r2SCAN+U run on MgMnO₄ [C222₁, #20] finished: states at the Fermi level = 0.16 per eV per atom
r2SCAN meta-GGA run on HfAu₃ [Pmmn, #59] finished: states at the Fermi level = 0.41 per eV per atom